- SrAu$_{4}$ZnIn (I$\bar{4}$m2, #119), Au$_{In}^{×}$ center, 28-atom supercell, referenced to the pure elements: r2SCAN formation energy 0.2 eV
- Sn2Ge3SeTe4 (Imm2), (010) surface, 12.0 Å film: PBEsol (remark: doubtful: the gap is so narrow that the bands may be crossed or inverted) calculated smallest direct gap 0.197 eV
- InAl$_{5}$As$_{6}$ (P$\bar{4}$m2, #115), C$_{As}$ center (site 2 of 3), 1/12 substitution: DD-RSH-CAM (remark: doubtful) net spin moment of the cell 0.500 μB, largest spin moment on one atom 0.165 μB
- Zr$_{4}$Ag (001) (I4/mmm, #139), film 10.6 angstroms in thickness: HSE06 (remark: doubtful: it includes the strain energy of another functional's geometry) surface energy 1.3 J/m²
- HfNbWC$_{3}$ (P3m1, #156), Ti$_{Hf}$ center, 1/4 substitution: PET-MAD-S 1.6 (machine-learned potential) (remark: doubtful: the cells may differ in a second way, such as a distortion that only some of them made, so their differences needn't come from the stated change) substitution energy 0.1 eV
- Cr$_{2}$RhN (P$\bar{6}$m2, #187), V$_{Rh}^{×}$ center, 36-atom supercell, referenced to the pure elements: SOGGA (remark: doubtful: it includes the strain energy of another functional's geometry) formation energy 3.7 eV
- RhPtGe (F$\bar{4}$3m, #216), Pt$_{Rh}^{×}$ center, simulation box of 24 atoms: r2SCAN density of states within about 0.4 eV of the Fermi level 0.304 states/eV per atom
- C40 CrSi$_{2}$ (0001) (P6$_{2}$22, #180), film 6.3 angstroms in thickness: r2SCAN mean distance to the nearest neighbour 2.401 Å, distance between the film's outermost nuclei 4.293 Å, shortest distance between two atoms 2.331 Å
- MgLa$_{2}$Zn$_{3}$In$_{4}$ (P$\bar{4}$m2, #115), V$_{In}^{×}$ center (site 1 of 3), 30-atom supercell, referenced to the pure elements: r2SCAN+D3(BJ)-ATM formation energy 1.7 eV
- wolframite-type FeVO4 (P2/c), (001) surface, 7.1 Å film: HISS (remark: not the ground state) calculated band gap 2.9 eV; vs lab value: bulk FeVO4 (phase I, P-1): band gap = 2.1 eV
- ScAl2Si2 (P-3m1), (0001) surface, 12.3 Å film: LDA (remark: doubtful) density of states within about 0.2 eV of the Fermi level 0.461 states/eV per atom
- WMo$_{2}$S$_{4}$Te$_{2}$ (Cm, #8), 2D sheet, 2-layer slab: rVV10 electron affinity 4.1 eV
- CaYCu2Ge2 (P-3m1), (11-20) surface, 6.3 Å film: PBEsol calculated band gap 0.0 eV
- Hf4ZrS5Se5 (Cm): HSE06+D3 calculated band gap 1.4 eV
- BaScAs (P4/nmm, #129): HSE06 density of states within about 0.2 eV of the Fermi level 0.477 states/eV per atom
- CsAuZnSe$_{2}$ (C2/m, #12), V$_{Zn}^{×}$ center, simulation box of 30 atoms: B1WC calculated widest gap near the Fermi level 2.078 eV, net spin moment of the cell 2 μB, largest spin moment on one atom 0.235 μB
- La$_{4}$GeSb (100) (P2$_{1}$/m, #11), film 12.2 angstroms in thickness: HSEsol calculated band gap 0.0 eV
- Fe$_{2}$Si (P4/mmm, #123): PBEsol+DMFT largest lasting moment of a d shell in the paramagnet 2.231 μB, largest instantaneous moment of a d shell 2.554 μB
- Sr$_{3}$SiCl$_{2}$ (C2/m, #12), Se$_{Cl}$ center, 1/10 substitution: r2SCAN+SOC substitution energy -0.1 eV
- AgBF$_{5}$ (P4/n, #85), O$_{F}$ center (2-fold site), O doping level: 5%: PBEsol density of states within about 0.4 eV of the Fermi level 0.271 states/eV per atom
- Sc$_{2}$Cu$_{2}$Sn (110) (Cmmm, #65), film 7.9 angstroms in thickness: r2SCAN work function 3.3 eV
- A15 V$_{3}$Ge, Cu$_{V}$ center, 1/24 substitution: r2SCAN+rVV10 density of states within about 0.4 eV of the Fermi level 0.972 states/eV per atom
- Mg$_{2}$Cd$_{3}$STe$_{4}$ (100) (Imm2, #44), film 6.7 angstroms in thickness: HSE06 calculated smallest direct gap 2.760 eV
- CsLiSeO$_{4}$ (110) (F$\bar{4}$3m, #216), film 14.4 angstroms in thickness: r2SCAN+rVV10 electron affinity 2.6 eV
- Ruddlesden-Popper Sr$_{2}$TiO$_{4}$, P$_{O}$ center (next to 2 Ti), 1/20 substitution: rev-vdW-DF2+U net spin moment of the cell 1 μB, largest spin moment on one atom 0.219 μB
- MnFeSn4 (I422), (100) surface, 12.9 Å film: HSE06 calculated band gap 0.0 eV
- Zr3AuC (Cmcm), (110) surface, 12.9 Å film: AM05 density of states within about 0.2 eV of the Fermi level 0.704 states/eV per atom
- delafossite PdCoO$_{2}$ (R$\bar{3}$m, #166), Na$_{Pd}$ center, 1/7 substitution: vdW-DF2 density of states within about 0.4 eV of the Fermi level 0.513 states/eV per atom
- La$_{2}$PdSi$_{3}$ (P6/mmm, #191), As$_{Si}$ center, 1/12 substitution: r2SCAN+rVV10+SOC (remark: doubtful: it includes the strain energy of another functional's geometry) substitution energy -0.4 eV
- La3IrPt2 (C2/m), Ag substituting for Pt (site 2 of 2), 1 in 12: HSE06 density of states within about 0.4 eV of the Fermi level 0.499 states/eV per atom
- Zr5Ti3N8 (Cmm2), Hf substituting for Zr (site 1 of 4), 1 in 10: r2SCAN substitution energy -0.1 eV
- Sn$_{2}$GeSi$_{2}$ (001) (C2/m, #12), 11.5 Å slab, dangling bonds saturated with H: PBEsol (remark: doubtful: the cell's symmetry or starting geometry may have kept it from a lower structure) surface energy relative to the bulk and H2 molecules 0.662 J/m²